Compound; Symmetry; Functional; Result
GaSnBr3; R3c; r²SCAN+rVV10; "electron occupation of the 4s subshell per gallium atom 1.9; band center ε_4s − E_VBM of occupied Ga states -2.83 eV; electron occupation of the 4p subshell per gallium atom 0.9; electron occupation of the 5s subshell per tin atom 1.9; band center ε_5s − E_VBM of occupied Sn states -4.92 eV; electron occupation of the 5p subshell per tin atom 1.5"
La2Ir4AlGe3; P-4m2; DFT-r2SCAN; "electron occupation of the 5d subshell per lanthanum atom 2.1; La 5d-band center vs. EF (occupied states) -2.93 eV; electron occupation of the 4f subshell per lanthanum atom 0.2; La 4f-band center vs. EF (occupied states) -2.06 eV; electron occupation of the 5d subshell per iridium atom 8.1; Ir 5d-band center vs. EF (occupied states) -2.97 eV"
LaLuO3; R-3c; DFT-r2SCAN; "electron occupation of the 4f subshell per lutetium atom 14; band center ε_4f − E_VBM of occupied Lu states -1.52 eV; electron occupation of the 2p subshell per oxygen atom 4.9; band center ε_2p − E_VBM of occupied O states -2.14 eV"
Nb2SiC; P63/mmc; DFT-r2SCAN; "electron occupation of the 4d subshell per niobium atom 4.2; Nb 4d-band center vs. EF (occupied states) -3.44 eV; electron occupation of the 3p subshell per silicon atom 2.7; Si 3p-band center vs. EF (occupied states) -3.29 eV; electron occupation of the 2p subshell per carbon atom 3.1; C 2p-band center vs. EF (occupied states) -4.62 eV"
NbAu2Zn; P4/mmm; DFT-r2SCAN; "electron occupation of the 4d subshell per niobium atom 4.4; Nb 4d-band center vs. EF (occupied states) -2.26 eV; electron occupation of the 5d subshell per gold atom 9.6; Au 5d-band center vs. EF (occupied states) -5.19 eV; electron occupation of the 3d subshell per zinc atom 10; Zn 3d-band center vs. EF (occupied states) -7.80 eV"
BiAlSeCl4; I-4; r²SCAN+rVV10; "electron occupation of the 3p subshell per chlorine atom 5.5; band center ε_3p − E_VBM of occupied Cl states -2.14 eV"
Ca2CeThAs4; P2/m; r²SCAN+rVV10; "electron occupation of the 4s subshell per arsenic atom 1.6; band center ε_4s − E_VBM of occupied As states -9.41 eV; electron occupation of the 4p subshell per arsenic atom 4.1; band center ε_4p − E_VBM of occupied As states -1.36 eV"
C32H37BrO5; P1; r²SCAN+rVV10; "electron occupation of the 4p subshell per bromine atom 5.0; band center ε_4p − E_VBM of occupied Br states -2.80 eV"